Si(100)-(2×1), with one F on each dimer atom, Si atom (in SiH2; bonded to 2 H, and to F and Si of the surface) of reacted Si2H6 (split into H4Si (with no bond to the surface) and FH2Si (with F from the slab, on Si)), coverage 0.85 per nm²; r2SCAN ΔSCF on r2SCAN+rVV10 geometries (remark: its lab check passed, but had no case like this; other products may be lower); binding energy Eb of the silicon 2p3/2 level with respect to the vacuum level of the surface without adsorbates (calibrated to one measured line): 107.16 eV; binding energy offset of the silicon 2p3/2 photoemission peak from the substrate's own peak: 1.61 eV; initial-state Si 2p3/2 chemical shift referenced to the substrate signal: 0.25 eV; ΔBE_final(Si 2p3/2) vs. substrate peak: 1.36 eV
(101) surface of α-cristobalite SiO2 with a single-silanol density of 4.9 nm⁻², Si atom (in C6H18SbSi2Sn; bonded to 3 C and Sb; one of 2 alike) of the adsorbed product of the step O-SnCl* + Sb(SiMe3)3 → O-Sn(Sb(SiMe3)2)* + SiMe3Cl (earlier: SnCl2 binds at O-H and loses Cl as HCl), adsorbed at an areal density of 0.61/nm²; PBEsol ΔSCF on r2SCAN+rVV10 geometries (remark: its lab check passed, but had no case like this; the product may have lower forms; less sure, as electrons probably drifted into a level that the hole pulls down); binding energy Eb of the silicon 2p3/2 level with respect to the vacuum level of the surface without adsorbates (calibrated to one measured line): 105.24 eV; binding energy offset of the silicon 2p3/2 photoemission peak from the substrate's own peak: -3.16 eV
bare Si0.5Ge0.5(100), with buckled dimers (p(2×2)), Si atom (in Cl5Si2; bonded to 3 Cl and Si) of reacted Si2Cl6 (split into Cl5Si2 (on Ge) and Cl (on Si)), coverage 0.82 per nm²; PBEsol ΔSCF on r2SCAN+rVV10 geometries (remark: its lab check passed, but had no case like this; one random arrangement of the alloy; other products may be lower); binding energy Eb of the silicon 2p3/2 level with respect to the vacuum level of the surface without adsorbates (calibrated to one measured line): 107.56 eV; binding energy offset of the silicon 2p3/2 photoemission peak from the substrate's own peak: 3.27 eV